DFT (r2SCAN) run on BiLaCa₄Te₄ [No. 87] finished: density = 5.03 g/cm³, energy above competing phases = 36 meV/atom, cohesive energy = 4.13 eV/atom
DFT (r2SCAN) run on Tc₃CO [No. 164] finished: theoretical band gap = 0.0 eV
DFT (r2SCAN) run on Ga₂Ni₂CoGe [No. 63] finished: resistivity at 300 K of a square wire 8 nm wide in r2SCAN, with any correction for spin-orbit coupling = 5.9 μΩ cm, Drude lifetime of the electrons at 300 K in r2SCAN, with any correction for spin-orbit coupling = 23.9 fs, phonon-limited resistivity at 77 K by Ziman's formula in r2SCAN, with any correction for spin-orbit coupling = 1.20 μΩ cm, plasma energy in r2SCAN, with any correction for spin-orbit coupling = 4.95 eV, rise of the phonon-limited resistivity with temperature at 300 K in r2SCAN, with any correction for spin-orbit coupling = 0.368 % per K, ratio of the highest to the lowest resistivity by direction in r2SCAN, with any correction for spin-orbit coupling = 13.47
DFT (r2SCAN) run on Sc₄Ca₃O₈ [No. 63] finished: width of the clear window above the lowest plasmon = 3.22 eV, width of the hyperbolic range of photon energy = 0.56 eV, chroma C* = 56, lightness L* = 42, redness a* = 40, yellowness b* = 39
r2SCAN, of the electrons alone, at long wavelengths run on Zn₄Li₇NaSe₄S₄ [No. 156] finished: birefringence = 0.102, refractive index = 2.231
DFT (r2SCAN) run on In₂Cd₂MgAs₂Se₂S [No. 44] finished: electronic permittivity by r2SCAN = 7.62
derived from AMSET without the carriers' screening of phonons (r2SCAN's bands fitted to HSE06's, with spin-orbit coupling), and from the phonons' Boltzmann equation (r2SCAN) run on Y3AlPo6 [Cmc21], temperature: 300 finished: peak figure of merit with holes at 900 K for the lattice scaled from 300 K = 1.38
r2SCAN+U run on TaNiO₄ [No. 109] finished: free path beyond which half of the heat is carried at 300 K by the Boltzmann equation in r2SCAN+U = 46.8 nm, share of the heat-carrying phonons' scattering that is by four-phonon collisions at 300 K by the Boltzmann equation in r2SCAN+U = 5.4 %
r2SCAN+rVV10 run on BiBa₂GeO₆ [No. 225] finished: theoretical band gap = 0.0 eV
DFT (r2SCAN) run on Ti₆LiC₅O₂ [No. 166], spin-orbit: if heavy finished: phonon-limited resistivity at 300 K along the best direction in r2SCAN, with any correction for spin-orbit coupling = 21.87 μΩ cm, ratio of the highest to the lowest resistivity by direction in r2SCAN, with any correction for spin-orbit coupling = 51.15, phonon-limited resistivity at 77 K by Ziman's formula in r2SCAN, with any correction for spin-orbit coupling = 1.37 μΩ cm, rise of the phonon-limited resistivity with temperature at 300 K = 0.535 % per K, Drude lifetime of the electrons at 300 K in r2SCAN, with any correction for spin-orbit coupling = 17.1 fs, plasma energy in r2SCAN, with any correction for spin-orbit coupling = 2.97 eV
DFT (r2SCAN) run on LiBe2BO4 [Pc] finished: theoretical band gap = 8.2 eV
DFT (r2SCAN) run on LiPd3H4 [Pbam] finished: energy of formation = -0.2 eV per atom
r2SCAN+rVV10 run on BeB2CN4 [P1], (001) surface finished: surface energy = 0.2 J/m²
r2SCAN0 run on Re₂Rb₄O₉ [No. 15] finished: net moment = 0.0 μB per atom
DFT (r2SCAN) run on ScMg₂O₃ [No. 164] finished: shear modulus = 126 GPa, Young's modulus = 304 GPa
DFT (r2SCAN) run on MgGa11Nb3O24 [Cm] (remark: without LO-TO splitting) finished: top optical phonon = 828 cm⁻¹
DFT (r2SCAN) run on LaRbSiO₄ [No. 19] finished: net moment = 0.0 μB per atom
DFT (r2SCAN) run on AgNa₂PS₄ [No. 4] finished: net moment = 0.0 μB per atom
Boltzmann equation in r2SCAN run on Nb₃ScO₆ [No. 182], temperature: 300 finished: mean lattice thermal conductivity in r2SCAN at 300 K = 26.1 W/(m K), lattice thermal conductivity in its worst direction at 300 K by the Boltzmann equation in r2SCAN = 11.65 W/(m K), ratio of the best direction's lattice thermal conductivity to the worst's at 300 K by the Boltzmann equation in r2SCAN = 2.86, mean width of the phonons, as a share of their frequency, at 300 K by the Boltzmann equation in r2SCAN = 0.65 %, share of the lattice thermal conductivity that is tunnelling between modes at 300 K by the Boltzmann equation in r2SCAN = 1.56 %
hybrid DFT (HSE06) run on BeSeO₄ [No. 82] finished: theoretical band gap = 6.6 eV
r2SCAN+rVV10 run on AuGeSiP₃(010) slab [No. 9] finished: ionization potential = 4.9 eV
r2SCAN+U run on denningite-type MnTe₂O₅ finished: theoretical least direct gap = 2.33 eV
DFT (r2SCAN) run on AuLaO₂ [No. 166] finished: electronic permittivity by r2SCAN = 4.76
r2SCAN+rVV10 run on CdPtMgLi [No. 216] finished: shear modulus = 30.6 GPa, Young's modulus = 82.5 GPa